Simulation summary

O vacancy with added H and OH near the interface of SiO2 on Si0.5Ge0.5(001) strained to Si, at a depth of 0.3 Å in the Si0.5Ge0.5 from interface 1 by HSE (remark: one site in one model; shallow levels aren't counted; a lower structure may be missing) => stable charge across the gap of Si0.5Ge0.5 0.00 e